Calculations on the (110) surface plane of thortveitite-type scandium disilicate (10.3 Å slab) with GGA-PBE yield a calculated minimum direct band gap of 4.129 eV.